* Al$_2$O$_3$ (amorphous, 7.2 surface OH per nm²), surface Al atom (bonded to 4 O; 3.0 Å below the surface's top heavy atom; one of 4 alike): r²SCAN ΔSCF on r²SCAN+rVV10 geometries (remark: one small patch, and a learned potential made the glass; the surface is metastable, as it has a lower form; its calibration, in a metal, may not carry over) Al 2p3/2 core ionization energy (vacuum-level reference, calibrated using one measured peak) 79.31 eV
* bare RuAl(110), surface Al atom (bonded to 6 Ru and 3 Al, and to Ti of the adsorbate; 0.1 Å below the adsorbate-free surface's top heavy atom; one of 2 alike) beside reacted TiCl4 (split into Cl3Ti (on Al and Ru) and Cl (on Al and Ru)), coverage 1.00 per nm²: r²SCAN ΔSCF on r²SCAN+rVV10 geometries (remark: its lab check passed, but had no case like this; its calibration, in a metal, may not carry over; other products may be lower) Al 2p3/2 binding energy (referenced to the Fermi level, calibrated to one measured line) 71.86 eV
* bare NiAl(110), surface Al atom (bonded to 6 Ni and 4 Al, and to I of the adsorbate; 0.1 Å below the adsorbate-free surface's top heavy atom; one of 4 alike) beside reacted SiI4 (split into Si (on Al and Ni) and 4 × I (on Al and Ni)), coverage 1.08 per nm²: PBEsol ΔSCF on r²SCAN+rVV10 geometries (remark: its lab check passed, but had no case like this; its calibration, in a metal, may not carry over; other products may be lower) Al 2p3/2 binding energy (referenced to the Fermi level, calibrated to one measured line) 72.73 eV